First-principles data

C2SiTi (space group P3m1, no. 156), under biaxial strain of -2% in the (0001) plane
functional: DFT-LDA
calculated band gap: 0.94 eV